DFT results

PBE+D3(BJ) predicts that a 2D sheet of CdCl2 (cadmium(II) chloride) (space group P-4m2) (1L) has a ΔH_f of -1.07 eV/atom. DFT (LDA) gives Na3BSe2S (space group Cc) a ΔH_f of -0.86 eV/atom. DFT (LDA) predicts that a 2D sheet of bulk Janus 3R-MoSSe (1L) (remark: doubtful: it includes the strain energy of another functional's geometry) has a ΔH_f of -0.86 eV/atom. revPBE gives ordered Sn0.25Si0.75S2 (space group C2) a ΔH_f of -0.52 eV/atom. DFT-PBEsol gives AuCd (space group P-6m2) a ΔH_f of -0.14 eV/atom. When AuCd (phase not stated) is measured, the formation enthalpy is -9.28 kcal/mol (298.15 K). DFT-PBEsol predicts that In7As6Sb (space group I-4m2) has a ΔH_f of -0.16 eV/atom. rSCAN predicts that Cu12Sn2SiGe (space group Fmm2) (remark: doubtful: it includes the strain energy of another functional's geometry) has a ΔH_f of 0.03 eV/atom. DFT-PBE predicts that Mg6SiSnGe (space group Imm2) has a ΔH_f of -0.19 eV/atom.